DFT results

formula  space group  system  theory  remark  ²⁹Si isotropic hf coupling (A_xx + A_yy + A_zz)/3 [MHz]  axial component b of the ²⁹Si hyperfine tensor (A∥ = a + 2b) [MHz]
diamond cubic Si  Fd-3m  Ni on Si's site, charge -2, spin 1, about C3v symmetry, nucleus: Si with 4 Si at 2.35 to 2.36 Å, 6.02 Å from the atom with the most spin, mean of 3 alike  DD-PBE0 on HSE06 geometries  the isotropic part lacks core polarization  -4.68  -0.77